We ran DFT-r2SCAN on Pb₃Sn₂S₂Te₃ (R3m) and found that its calculated band gap is 0.5 eV.
When C₂N₂S₃ (Pnma) (pressure: 8 GPa) is calculated with HSE06+D3, the calculated band gap is 3.2 eV.